First-principles data

r2SCAN+rVV10 gives tetrakis(dimethylamido)hafnium adsorbed on Si0.5Ge0.5(100)-(2×1), with one H on each dimer atom (1.22 nm² cell) (remark: one random arrangement of the alloy) a shortest distance from the molecule's Hf to the surface's H of 3.10 Å.